compound, functional, remark, result
film of NbIr (110) on FeSi (100), r2SCAN+rVV10, this method failed a lab check: work of separation, work of separation (WoS) 4.91 J m-2
Co (0001)/Ti₂N (110) interface, r2SCAN+rVV10, this method failed its lab check, interfacial cleavage energy 3.67 J m-2; adhesion energy W_ad (capped at twice the metal's surface energy) 3.67 J m-2; Young's contact angle 64 deg